r2SCAN+rVV10 predicts that AlN(10-10) from a bare start, with 4.3 N per nm² substituted, each by 3 F (0.93 nm² cell) (remark: a rebuilt layer, which a real surface needn't reach; from a provisional projection) has an initial-state average ICOHP of the back bonds to N left unbroken, for surface Al that gains 1 added F neighbors of -5.84 eV and an average Al-N back-bond ICOHP after surface modification (unbroken bonds, surface Al with 1 added F) of -5.93 eV.